DFT results

Formula, Space group, Method, Calculated Eg^dir [eV], experiment
NaBaZrBiO₆, F-43m, r2SCAN meta-GGA, 2.004, -
rock-salt CaS, Fm-3m, HSE06@PBE, 4.478, "smallest direct gap 5.34 eV (NaCl structure, 2 K, at X)"
Sc2Ge2Se5, P-3m1, rev-vdW-DF2, 0.777, -
LaLuAl2O6, P-3m1, DFT-LDA, 3.504, -